Calculated properties

Within optB88-vdW on rev-vdW-DF2 geometries, an ordered monolayer of the carboxylic acid C7H6O2 (R-COOH → RCOO* + ½ H2, R = phenyl) on bare Ir(111) (3.93 molecules per nm², 2 per cell) (remark: not checked against measurements; noisy by about 0.05 eV) is found to have a surface work function prior to functionalisation of 5.77 eV.

Within r2SCAN+rVV10 on rev-vdW-DF2 geometries, an ordered monolayer of the carboxylic acid C3H6O2 (R-COOH → RCOO* + ½ H2, R = ethyl) on bare Al(111) (4.15 molecules per nm², 2 per cell) (remark: not checked against measurements) is found to have a surface work function prior to functionalisation of 4.15 eV.

An ordered monolayer of the carboxylic acid C5H10O2 (R-COOH → RCOO* + ½ H2, R = butyl) on bare (110) surface of RuAl (coverage 3.19 molecules nm⁻², 2 per surface cell) was studied in optB88-vdW on rev-vdW-DF2 geometries (remark: not checked against measurements; r2SCAN+rVV10's magnetism here may be an artefact; noisy by about 0.05 eV), where its surface work function prior to functionalisation equals 4.92 eV.

An ordered monolayer of the phosphonic acid C18H39O3P (R-PO(OH)2 → RPO3H* + ½ H2, R = octadecyl) on bare (110)-oriented copper surface (coverage 4.46 molecules nm⁻², 2 per surface cell) was studied in r2SCAN+rVV10 on rev-vdW-DF2 geometries (remark: not checked against measurements), where its surface work function prior to functionalisation equals 4.55 eV.

Within optB88-vdW on rev-vdW-DF2 geometries, an ordered monolayer of the carboxylic acid C13H26O2 (R-COOH → RCOO* + H*, R = dodecyl, H* on a surface anion) on bare RuO2(110) (2.55 molecules per nm², 1 per cell) (remark: not checked against measurements; r2SCAN+rVV10's magnetism here may be an artefact; noisy by about 0.05 eV) is found to have a surface work function prior to functionalisation of 5.75 eV.